DFT results

adsorbed SiH₃CH₃ splitting into adsorbed CH₃ and adsorbed SiH₃ on the Si-terminated (111) facet of CoSi₂, precovered with 3.6 CO nm⁻², slab area 1.12 × 10⁻¹⁴ cm² per cell; RPBE//rev-vdW-DF2 (remark: the reactant is unbound in this method, so this means little); barrier height from the adsorbed reactant to the transition state: 2.12 eV
AlSb (aluminium antimonide) (F4̄3m), oxygen on the antimony site, charge state +1, off-center O, free-carrier scattering neglected, defect concentration 1×10²⁰ cm⁻³; PBEsol (partly with r2SCAN force constants) + T-matrix and Boltzmann transport (remark: the same calculation in r2SCAN missed its lab check on dopants that give free carriers); lattice thermal conductivity κL at 300 K in the mass-only approximation for defect scattering: 26.7 W/m-K
interstitial H near the interface of SiO2 on relaxed Si0.25Ge0.75(001), 1.0 Å past interface 2 into the amorphous SiO₂, for q = +1 bound to 1 Ge + 1 Si, for q = -1 bound to 1 Si; HSE06 (remark: one site in one model; this method missed its lab check); a_iso (73Ge, atom with the most spin, q = 0): -121.0 MHz
gas-phase ligand exchange Ni(tmeda)Cl2 + AlI3 → Ni(tmeda)ClI + AlClI2, tmeda: tetramethylethylenediamine; collision theory for hard spheres 5 Å across (remark: not checked against measurements; no saddle was found, and the real rate may be far lower; the pair may be trapped as a complex); upper bound on log10 k_HPL at 100 °C (k in cm³/molecule/s): -9.7; upper bound on log10 k_HPL at 200 °C (k in cm³/molecule/s): -9.7; upper bound on log10 k_HPL at 300 °C (k in cm³/molecule/s): -9.7; upper bound on log10 k_HPL at 400 °C (k in cm³/molecule/s): -9.6